First-principles data

Calculations on Ni(EtCp)2 adsorbed on Al-terminated NiAl(100) with rev-vdW-DF2 yield a closest C(ads)–Al(surf) contact of 2.05 Å, a max. C-C bond length (adsorbate) of 1.55 Å and a largest Ni-C bond length inside the adsorbate of 2.16 Å.
With rev-vdW-DF2, we obtain for CH<sub>3</sub> on the Al-terminated (110) surface of Al<sub>3</sub>Ti precovered with 8.6 Br/nm² (1.4 nm² cell) (remark: the surface itself rearranges; the layer has a lower arrangement that the search missed; may include a further rebuilding of the surface) a closest C(ads)–Al(surf) contact of 2.01 Å and an intramolecular C–H bond length of the adsorbed species of 1.10 Å.